DFT results

With hybrid DFT (HSE06), we obtain for Cs₂ThIBr₅ [Cm] a calculated electronic band gap of 4.84 eV.
With GLLB-SC, we obtain for CsRbV2N4 [F-43m] (+2% uniaxial strain along [110]) a calculated electronic band gap of 1.23 eV.